DFT results

| Compound | Symmetry | System | Functional | Exothermicity of the N2 uptake reaction [eV per molecule] | Gravimetric N2 uptake in the first step [%] |
|---|---|---|---|---|---|
| NiNbGe | Pnma, No. 62 | - | r2SCAN | 3.24 | 6.2 |
| Sr2HgPb | P4/mmm | species: N2, one step: N2 | r2SCAN | 0.84 | 4.8 |